NaCu3O2 in Ibam | r²SCAN | ΔE(VB1–VB2) 0.00 eV
C8H9BO5 in No. 2 | r2SCAN+rVV10 | ΔE(VB1–VB2) 0.02 eV
TlVO(SO4)2 in No. 19 | r²SCAN | ΔE(VB1–VB2) 0.00 eV
Y2InNpO8 in No. 65 | r²SCAN | ΔE(VB1–VB2) 0.06 eV
C14H32N2O8P2 in P-1 | r2SCAN+rVV10 | ΔE(VB1–VB2) 0.02 eV
CsK2InBr6 in No. 146 | r2SCAN+rVV10 | ΔE(VB1–VB2) 0.00 eV
Na3TbEr2S6 in No. 12 | r²SCAN | ΔE(VB1–VB2) 0.00 eV
PbAs2O4 in P21/c | r²SCAN | ΔE(VB1–VB2) 0.00 eV
CaMgB6O8(OH)6·3H2O in P2/c | r²SCAN | ΔE(VB1–VB2) 0.05 eV
K3V5O14 in No. 157 | r²SCAN | ΔE(VB1–VB2) 0.01 eV
AsPS3 in Ima2 | r2SCAN+rVV10 | ΔE(VB1–VB2) 0.00 eV
Cs2TaSeBr5 in No. 107 | r2SCAN+rVV10 | ΔE(VB1–VB2) 0.00 eV
Sr7Y6SeF30 in No. 148 | r²SCAN | ΔE(VB1–VB2) 0.00 eV
Cs2Ce2O5 in C2/m | r²SCAN | ΔE(VB1–VB2) 0.00 eV
LiCoPdO4 in No. 74 | r2SCAN+U | ΔE(VB1–VB2) 0.00 eV
LiInAs in P-3m1 | r²SCAN | ΔE(VB1–VB2) 0.92 eV
Cs2PdI2Br2 in No. 25 | r2SCAN+rVV10 | ΔE(VB1–VB2) 0.00 eV
Zn2GeSe4 in No. 121 | r²SCAN | ΔE(VB1–VB2) 0.01 eV
Tl2V8O21 in C2/m | r²SCAN | ΔE(VB1–VB2) 0.04 eV
C4H10Cu2I2N2 in No. 15 | r2SCAN+rVV10 | ΔE(VB1–VB2) 0.09 eV
RaTe2 in I4/mcm | r2SCAN+rVV10 | ΔE(VB1–VB2) 0.97 eV
BaAl4S7 in No. 31 | r²SCAN | ΔE(VB1–VB2) 0.00 eV
SrCaCdP2 in No. 36 | r2SCAN+rVV10 | ΔE(VB1–VB2) 0.00 eV
BaSi2O5 in C2/c | r²SCAN | ΔE(VB1–VB2) 0.00 eV